DFT results

Task: estimate the GFN1-xTB (tight binding) result for VSi5C6 [P-4m2].
Answer: bulk modulus 174 GPa

Task: estimate the r2SCAN+rVV10 result for ordered Ge0.25Si0.75C [Pmm2] (at 4 GPa).
Answer: volume 10.9 Å³ per atom

Q: What does DFT (PBE) give for IrAl5Cu [P-6m2] (+4.5% biaxial strain in the (0001) plane, other dimensions held)?
A: The density of states within about 0.4 eV of the Fermi level is 0.430 states/eV per atom and the mean in-plane stress, positive in tension is 7.420 GPa.

Q: What does r2SCAN meta-GGA give for ordered GaP0.6As0.4 [Imm2] (remark: doubtful)?
A: The mean electron mass is 0.19 electron masses.